Computed values

formula; space group; functional; formation energy [eV per atom]
Co3NbTi4; #123; PBEsol; -0.30
SnSb2O6; #15; PBEsol; -1.36